Simulation summary

At the CCSD(T)//ωB97X-D3(BJ) level, gaseous SnHBr (name: bromohydridotin) (remark: not checked against measurements) shows a vertical ionisation energy (VIE) of 9.19 eV, a first adiabatic ionization energy of 8.99 eV, a vertical electron affinity of 1.33 eV, an adiabatic electron affinity of 1.49 eV and a first VDE of the corresponding monoanion of 1.56 eV.
At the PBE0-D3(BJ)//ωB97X-D3(BJ) level, gaseous InMeF (name: fluoro(methyl)indium) (remark: not checked against measurements) shows a vertical ionisation energy (VIE) of 8.21 eV, a first adiabatic ionization energy of 7.18 eV, a vertical electron affinity of 1.49 eV, an adiabatic electron affinity of 1.81 eV and a first VDE of the corresponding monoanion of 1.97 eV.
At the ωB97M-V//ωB97X-D3(BJ) level, gaseous CoI(CO) (name: carbonyliodocobalt) (remark: not checked against measurements; the double hybrid and the other functionals disagree) shows a vertical ionisation energy (VIE) of 8.56 eV.
According to CCSD(T)//ωB97X-D3(BJ), gaseous BMe2(OMe) (name: methoxydimethylborane) (remark: not checked against measurements) has a vertical ionisation energy (VIE) of 10.58 eV and a first adiabatic ionization energy of 9.71 eV.
According to r²SCAN-D4//ωB97X-D3(BJ), gaseous Mo(NtBu)2(NH2)2 (name: diamidobis(tert-butylimido)molybdenum) (remark: not checked against measurements) has a vertical ionisation energy (VIE) of 7.49 eV, a first adiabatic ionization energy of 7.08 eV, an adiabatic electron affinity of 0.26 eV and a first VDE of the corresponding monoanion of 1.40 eV.
According to B2GP-PLYP-D3(BJ)//ωB97X-D3(BJ), gaseous TiMeF (name: fluoro(methyl)titanium) (remark: not checked against measurements) has a vertical ionisation energy (VIE) of 7.44 eV and a first adiabatic ionization energy of 7.24 eV.
At the B2GP-PLYP-D3(BJ)//ωB97X-D3(BJ) level, gaseous IrCp(CO)(NMe3) (name: carbonyl(cyclopentadienyl)(trimethylamine)iridium) (remark: not checked against measurements) shows a vertical ionisation energy (VIE) of 6.17 eV, a first adiabatic ionization energy of 6.00 eV, an AEA (anion consists of loosely bound fragments) of 0.09 eV and a VDE of the anion (dissociated into weakly bound fragments) of 2.07 eV.
At the CCSD(T)//ωB97X-D3(BJ) level, gaseous RuOF3 (name: trifluorooxoruthenium) (remark: not checked against measurements; a large triples correction) shows a vertical ionisation energy (VIE) of 11.17 eV.
According to PBE0-D3(BJ)//ωB97X-D3(BJ), gaseous RuBr(CO)2 (name: bromodicarbonylruthenium) (remark: not checked against measurements) has a vertical ionisation energy (VIE) of 9.25 eV, a first adiabatic ionization energy of 8.70 eV, a vertical electron affinity of 2.40 eV, an adiabatic electron affinity of 2.64 eV and a first VDE of the corresponding monoanion of 2.80 eV.
At the r²SCAN-D4//ωB97X-D3(BJ) level, gaseous Ta(NtBu)(NEtMe) (name: (tert-butylimido)(ethylmethylamido)tantalum) (remark: not checked against measurements) shows a vertical ionisation energy (VIE) of 5.84 eV, an IE_ad (rearranged cation structure) of 5.55 eV, a vertical electron affinity of 0.44 eV, an adiabatic electron affinity of 0.64 eV and a first VDE of the corresponding monoanion of 1.02 eV.
According to CCSD(T)//ωB97X-D3(BJ), gaseous BCl (name: boron monochloride) has a vertical ionisation energy (VIE) of 10.20 eV and a first adiabatic ionization energy of 9.99 eV.
At the r²SCAN-D4//ωB97X-D3(BJ) level, gaseous WF5(NH2) (name: amidopentafluorotungsten) (remark: not checked against measurements) shows a vertical ionisation energy (VIE) of 11.25 eV, a first adiabatic ionization energy of 10.09 eV, a vertical electron affinity of 1.76 eV, an adiabatic electron affinity of 2.27 eV and a first VDE of the corresponding monoanion of 2.72 eV.
At the r²SCAN-D4//ωB97X-D3(BJ) level, gaseous (CH2SiH2)3 (name: 1,3,5-trisilacyclohexane) (remark: this method's mean absolute error is over its lab check's limit) shows a vertical ionisation energy (VIE) of 9.62 eV.
According to r²SCAN-D4//ωB97X-D3(BJ), gaseous InH(NEt2) (name: (diethylamido)hydridoindium) (remark: not checked against measurements) has a vertical ionisation energy (VIE) of 7.37 eV, a first adiabatic ionization energy of 6.04 eV, a vertical electron affinity of 0.99 eV, an adiabatic electron affinity of 1.58 eV and a first VDE of the corresponding monoanion of 1.85 eV.
At the PBE0-D3(BJ)//ωB97X-D3(BJ) level, gaseous SeH(CF3) (name: hydrido(trifluoromethyl)selenium) shows a vertical ionisation energy (VIE) of 10.14 eV.
According to r²SCAN-D4//ωB97X-D3(BJ), gaseous NFBr (name: bromofluoronitrogen) (remark: not checked against measurements) has a vertical ionisation energy (VIE) of 10.57 eV, a first adiabatic ionization energy of 10.44 eV, a vertical electron affinity of 1.03 eV, an AEA (anion consists of loosely bound fragments) of 1.90 eV and a VDE of the anion (dissociated into weakly bound fragments) of 3.35 eV.
According to CCSD(T)//ωB97X-D3(BJ), gaseous Te(SH) (name: (sulfanyl)tellurium) (remark: not checked against measurements) has a vertical ionisation energy (VIE) of 8.52 eV, a vertical electron affinity of 1.88 eV, an adiabatic electron affinity of 2.04 eV and a first VDE of the corresponding monoanion of 2.04 eV.
According to ωB97M-V//ωB97X-D3(BJ), gaseous SrCl2 (name: strontium dichloride) (remark: not checked against measurements) has a vertical ionisation energy (VIE) of 10.44 eV, a first adiabatic ionization energy of 9.28 eV, a vertical electron affinity of 0.83 eV, an adiabatic electron affinity of 0.97 eV and a first VDE of the corresponding monoanion of 1.11 eV.
At the CCSD(T)//ωB97X-D3(BJ) level, gaseous AlHI (name: hydridoiodoaluminium) (remark: not checked against measurements) shows a vertical ionisation energy (VIE) of 7.87 eV, a vertical electron affinity of 1.36 eV, an adiabatic electron affinity of 1.90 eV and a first VDE of the corresponding monoanion of 2.26 eV.
At the ωB97M-V//ωB97X-D3(BJ) level, gaseous AlH2(NH2) (name: amidodihydridoaluminium) shows a vertical ionisation energy (VIE) of 10.13 eV.
According to PBE0-D3(BJ)//ωB97X-D3(BJ), gaseous CF3C≡CH (name: 3,3,3-trifluoropropyne) has a vertical ionisation energy (VIE) of 11.93 eV and a first adiabatic ionization energy of 11.59 eV.
According to CCSD(T)//ωB97X-D3(BJ), gaseous SiH3(Me-amd) (name: (N,N'-dimethylacetamidinato)silane) (remark: not checked against measurements) has a vertical ionisation energy (VIE) of 8.29 eV and an IE_ad (rearranged cation structure) of 7.33 eV.
According to r²SCAN-D4//ωB97X-D3(BJ), gaseous AlCl2(hfac) (name: dichloro(hexafluoroacetylacetonato)aluminium) (remark: not checked against measurements) has a vertical ionisation energy (VIE) of 10.30 eV, a first adiabatic ionization energy of 10.25 eV, a vertical electron affinity of 2.33 eV, an adiabatic electron affinity of 2.97 eV and a first VDE of the corresponding monoanion of 3.36 eV.
According to CCSD(T)//ωB97X-D3(BJ), gaseous P(OEt) (name: ethoxophosphorus) (remark: not checked against measurements) has a vertical ionisation energy (VIE) of 8.09 eV, a first adiabatic ionization energy of 7.74 eV, a vertical electron affinity of 0.52 eV, an adiabatic electron affinity of 0.66 eV and a first VDE of the corresponding monoanion of 0.77 eV.
At the ωB97M-V//ωB97X-D3(BJ) level, gaseous SiH(OEt) (name: ethoxohydridosilicon) (remark: not checked against measurements) shows a vertical ionisation energy (VIE) of 8.88 eV, a first adiabatic ionization energy of 8.31 eV, a vertical electron affinity of 0.08 eV, an adiabatic electron affinity of 0.26 eV and a first VDE of the corresponding monoanion of 0.37 eV.
At the CCSD(T)//ωB97X-D3(BJ) level, gaseous AuMe (name: methylgold) (remark: not checked against measurements) shows a vertical ionisation energy (VIE) of 9.56 eV, a first adiabatic ionization energy of 9.48 eV, a vertical electron affinity of 0.51 eV, an adiabatic electron affinity of 0.60 eV and a first VDE of the corresponding monoanion of 0.69 eV.
At the CCSD(T)//ωB97X-D3(BJ) level, gaseous Al(AsH3) (name: (arsine)aluminium) (remark: not checked against measurements) shows a vertical ionisation energy (VIE) of 5.54 eV, a first adiabatic ionization energy of 5.42 eV, a vertical electron affinity of 0.39 eV, an adiabatic electron affinity of 0.54 eV and a first VDE of the corresponding monoanion of 0.64 eV.
According to r²SCAN-D4//ωB97X-D3(BJ), gaseous IrO2Cl2 (name: dichlorodioxoiridium) (remark: not checked against measurements; the double hybrid and the other functionals disagree) has a vertical ionisation energy (VIE) of 9.76 eV and a first VDE of the corresponding monoanion of 4.67 eV.
According to ωB97M-V//ωB97X-D3(BJ), gaseous SiH2(NHMe2) (name: (dimethylamine)dihydridosilicon) (remark: not checked against measurements) has a vertical ionisation energy (VIE) of 7.39 eV and a first adiabatic ionization energy of 6.80 eV.
At the CCSD(T)//ωB97X-D3(BJ) level, gaseous TeOBr (name: bromooxotellurium) (remark: not checked against measurements) shows a vertical ionisation energy (VIE) of 8.82 eV, a first adiabatic ionization energy of 8.85 eV and a vertical electron affinity of 2.04 eV.
At the r²SCAN-D4//ωB97X-D3(BJ) level, gaseous AlMe(NHtBu) (name: (tert-butylamido)(methyl)aluminium) (remark: not checked against measurements) shows a vertical ionisation energy (VIE) of 7.09 eV, a first adiabatic ionization energy of 5.93 eV, a vertical electron affinity of 0.48 eV, an adiabatic electron affinity of 0.82 eV and a first VDE of the corresponding monoanion of 1.07 eV.
According to B2GP-PLYP-D3(BJ)//ωB97X-D3(BJ), gaseous MoI4 (name: molybdenum tetraiodide) (remark: not checked against measurements) has a vertical ionisation energy (VIE) of 7.36 eV, a first adiabatic ionization energy of 7.47 eV and an adiabatic electron affinity of 2.71 eV.